Computed values

- Ti2ZnB2 [No. 65]: r2SCAN theoretical density 5.45 g cm⁻³, formation energy with respect to competing phases 8 meV per atom, cohesive energy of the solid 5.40 eV/atom, N(EF) 0.28 per eV per atom